One impact of a neutral 50 eV Ar atom on Si(100)-(2×1), with one F on each dimer atom (incident at 75° from the normal, on a line that passes 1.24 Å from F 1.5 Å above the top and 0.74 Å from F 1.5 Å above the top, slab at 0 K) was studied in PBEsol on r²SCAN geometries (remark: not checked against measurements; one trajectory, not a mean), where its E_final − E_initial (relaxed slab + outgoing species at rest vs. untouched slab + free projectile) equals 1.04 eV.
the reaction Rh(CH2CHCH2)2(CH2CHCH)* → Rh(CH2CHCH2)2* + CH2CHCH* on Rh(100) was studied in rev-vdW-DF2 (remark: this method puts whole depositions too far uphill; a bond is so stretched that an adsorbate may be little more than its pieces), where its reaction energy relative to isolated adsorbed species, without coadsorbate interactions equals -0.37 eV.
The Br_O defect in wurtzite beryllium monoxide (using elemental reference phases for the atomic chemical potentials) was studied in rev-vdW-DF2 with HSE06 band edges (remark: not converged with the cell's size; not checked against measurements), where its formation energy with the Fermi level at midgap equals 8.86 eV and its equilibrium charge state for a mid-gap Fermi level equals 1 e.
Within optB86b-vdW on r²SCAN geometries, Hf diffusing by the vacancy mechanism in orthorhombic rhodium monosilicide (space group Pnma) (Rh-site species + V_Rh pair, cell setting b < a < c, chemical-potential range cut off by elemental precipitation or spontaneous vacancies, stability against other compounds not imposed) (remark: the same calculation in r2SCAN missed its lab check; may not be converged with the cell's size; an upper bound; diffusion in real samples may be far faster) is found to have a diffusion activation energy at the equilibrium vacancy concentration under Rh-rich conditions of 5.12 eV and a diffusion activation energy at the equilibrium vacancy concentration under Si-rich conditions of 3.55 eV.
the formation of SiH2I* and I* from SiH2I2* on the Co/Si-terminated CoSi(100) slab with Cl preadsorbed at an areal density of 8.5 nm⁻² (A = 1.17 nm²) was studied in harmonic transition-state theory on rev-vdW-DF2 (remark: this method missed its lab check on clean surfaces' barriers; the surface itself rearranges; it may split as it lands; the saddle has no imaginary mode on a rigid slab; the layer rearranges into a higher form than its reference, and a lower one may exist; the barrier may be too low, as DFT didn't follow the whole path), where its log10(k1/s⁻¹), forward step, T = 200 °C equals -13.5, its log10(k1/s⁻¹), forward step, T = 300 °C equals -9.2 and its log10(k1/s⁻¹), forward step, T = 400 °C equals -6.2.
Within HSE06 on r²SCAN geometries, a Ga atom (bonded to 4 O; 3.75 Å from the defect) at an O vacancy holding one H (charge +1; as H on metal; the missing O was bonded to 2 Ga and 1 Zn; nearest metals Ga at 1.7 Å, Zn at 2.1 Å, Ga at 2.4 Å, Zn at 3.5 Å and Zn at 3.6 Å) in a-In–Ga–Zn–O with cation ratio In:Ga:Zn = 1:1:2 (remark: such values missed their lab check; a learned potential made the glass) is found to have a ⁷¹Ga quadrupole coupling C_Q (eQV_zz/h) of -9.8 MHz.
Within r²SCAN ΔSCF on r²SCAN+rVV10 geometries, a surface Hf atom (bonded to 5 O and F, and to N of the adsorbate; 3.4 Å below the adsorbate-free surface's top heavy atom) beside intact adsorbed SiMe2(NMe2)2 on amorphous HfO2 surface at a coverage of 6.7 F atoms per nm² (surface coverage 0.84 nm⁻²) (remark: its lab check passed, but had no case like this; one small patch, and a learned potential made the glass; the surface is metastable, as it has a lower form; less sure for a transition metal in a compound) is found to have a Hf 4f7/2 chemical shift referenced to the substrate's own Hf 4f7/2 line of 0.45 eV, a Hf 4f7/2 core-level shift excluding final-state screening, relative to the same line of the substrate of 0.43 eV and a core-hole screening contribution to the Hf 4f7/2 BE shift relative to the substrate signal of 0.02 eV.
Within PBE0-D3(BJ)//ωB97X-D3(BJ), the reactant complex of the gas-phase ligand exchange RuHCl(CO)3 + SiH4 → RuH2(CO)3 + SiH3Cl (singlet) (remark: not checked against measurements) is found to have a relative enthalpy ΔH at 298 K (isolated reactants taken as zero) of -46.9 kJ/mol.
the reaction AlI3* → AlI2* + I* on Al-terminated Al3Ta(110) precovered with 17.9 Ta per nm² (1.4 nm² cell) was studied in r²SCAN+rVV10//rev-vdW-DF2 (remark: the same calculation in rev-vdW-DF2 missed its lab check on clean surfaces' barriers; an adsorbed state may be short-lived; it may split as it lands; further bonds break past the saddle), where its activation energy (Ea) relative to the adsorbed reactant state equals 0.04 eV.
Hf0.5Zr0.5O2 (monoclinic, P21/c) (polar-phase (011) in-plane lattice, ε∥ = 0%, this phase in its lowest-energy epitaxial orientation, single quasirandom Hf16Zr16O64 supercell) was studied in DFT (r2SCAN) (remark: not checked against measurements), where its total energy difference with respect to the Pca2_1 ferroelectric film equals 48.2 meV per formula unit.
Within r²SCAN+rVV10, a shorted capacitor of polar (Pca21) ZrO2 (001) between CoAl(110) electrodes (8 cation planes thick, CsCl-type CoAl strained to fit the film, abrupt single-domain model, polarization counted from cubic fluorite, polarized from bottom to top, with one O moved from the film's outermost layer into the electrode at the top interface, one per 80 Å², neutral cell, planes counted from the interface that the polarization points away from) (remark: not checked against measurements; the electrode is strained by up to 6.5%) is found to have an average cation charge from Bader analysis in cation layer 1 of 2.54 e, an average cation charge from Bader analysis in cation layer 2 of 2.68 e, an average cation charge from Bader analysis in cation layer 3 of 2.68 e, an average cation charge from Bader analysis in cation layer 4 of 2.68 e, an average cation charge from Bader analysis in cation layer 5 of 2.68 e and an average cation charge from Bader analysis in cation layer 6 of 2.68 e.
Within HSE06 on r²SCAN geometries, a Zn atom (bonded to 5 O; 3.56 Å from the defect) at interstitial H (charge +1; as a hydroxyl; nearest metals Ga at 2.5 Å, In at 2.6 Å, In at 2.8 Å, In at 3.1 Å and In at 3.3 Å) in a-In–Ga–Zn–O with cation ratio In:Ga:Zn = 3:2:1 (remark: such values missed their lab check; a learned potential made the glass) is found to have a ⁶⁷Zn quadrupole coupling C_Q (eQV_zz/h) of -7.1 MHz.
Within binary-encounter-Bethe (BEB) theory on G0W0 levels//ωB97X-D3(BJ), gaseous SnHF (name: fluorohydridotin) (remark: not checked against measurements) is found to have a total ionisation cross section σ_ion for 70 eV electrons of 5.61 Å², a total ionisation cross section σ_ion for 100 eV electrons of 5.42 Å², a total ionisation cross section σ_ion for 200 eV electrons of 4.31 Å², a total ionisation cross section σ_ion for 500 eV electrons of 2.56 Å² and a total ionisation cross section σ_ion for 1000 eV electrons of 1.56 Å².
Ge on Al's site next to O on N's site in wurtzite AlN (space group P63mc) (charge +1, spin 1/2, about Cs symmetry, nucleus: Al with 4 N at 1.87 to 1.90 Å, 6.31 Å from the atom with the most spin, mean of 2 alike) was studied in r²SCAN on HSE06 geometries (remark: this charge is never the stable one; rough, as it's sensitive to the k-mesh; the isotropic part lacks core polarization), where its isotropic component of the aluminum-27 hyperfine interaction equals 6.88 MHz and its ²⁷Al dipolar hyperfine coupling b (A∥ = a_iso + 2b) equals -0.16 MHz.
The Pd_Si defect in zinc-blende Si0.5Ge0.5 (an ordered alloy, charge -2, atom: Si with 4 Ge at 2.35 to 2.41 Å, 4.0 Å from the defect) was studied in PBEsol ΔSCF on r²SCAN geometries (remark: such values missed their lab check; the ground state's spin is unsure; one k-point can split like atoms by about 0.3 eV; the frozen core may make Si's shifts 10 to 20% too large), where its Si 2p BE shift vs. pristine crystal equals -0.65 eV.
Within r²SCAN ΔSCF on r²SCAN+rVV10 geometries, a C atom (bonded to 3 H and C) of intact adsorbed EtOH on amorphous Ta2O5 with 4.7 OH per nm² (coverage 0.79 per nm²) (remark: its lab check passed, but had no case like this; one small patch, and a learned potential made the glass; the surface is metastable, as it has a lower form) is found to have an EB(C 1s) (adsorbate-free surface E_vac = 0, calibrated to one experimental line) of 289.94 eV.